Computed values

HSE06 run on oxygen vacancy (V_O) close to the interface between amorphous La2O3 and amorphous HfO2, 2.2 Å into the amorphous HfO2 from interface 2, at a site bonded to 4 Hf (remark: one site in one model; a metastable level; the glass itself may hold the carrier; this method missed its lab check; includes rebonding) finished: energy of the vertical -1 → -2 charge transition level measured from the valence band edge of amorphous La2O3 = 4.93 eV, structural relaxation energy after vertical charging, q = -1 to q = -2 = 0.86 eV, energy of the vertical -2 → -1 charge transition level measured from the valence band edge of amorphous La2O3 = 2.88 eV, structural relaxation energy after vertical charging, q = -2 to q = -1 = 1.20 eV, ΔQ between the relaxed geometries of charge states -1 and -2 = 13.2 amu^½ Å